DFT results

Formula, Space group, Case, Functional, Minimum Ge–Ge separation [Å]
Ga11 Ge1 S6 Se6, P3, middle pair, r²SCAN+D3(BJ), 3.777
Nb9Pd25Ge2, Cm, close pair, r2SCAN, 3.190
Al7 As8 Cd2 Ge1 S2, Pm, close pair, r2SCAN, 4.045
Cr7Ge, R-3m, close pair, PBEsol, 2.630
Al7 Ge1 In4 P12, P1, middle pair, HSE06, 5.547
Zr9Si15Ge2C22, P3, close pair, PBEsol, 3.281
ordered In1.5Ga4.5Al6GeAs11, P1, close pair, r2SCAN, 2.989
Bi6 Ge1 O3 S5, Cm, far pair, r²SCAN+rVV10, 6.775
In3Ga2AlGeSb5, C2, close pair, r2SCAN, 4.120